We ran r²SCAN on intermetallic YSc<sub>3</sub>Zn<sub>4</sub> (P4/mmm) and found that its N(E<sub>F</sub>) is 0.82 per eV per atom.

We ran r²SCAN on intermetallic SrCu<sub>4</sub>Zn<sub>9</sub> (I4/mcm) and found that its N(E<sub>F</sub>) is 0.41 per eV per atom.

When intermetallic Sr<sub>4</sub>Pt (Cmce) is calculated with r2SCAN+rVV10, the N(E<sub>F</sub>) is 0.64 per eV per atom.

We ran r²SCAN on the calcium iridium oxide Ca<sub>4</sub>Ir<sub>6</sub>O<sub>19</sub> (I23) and found that its N(E<sub>F</sub>) is 0.19 per eV per atom.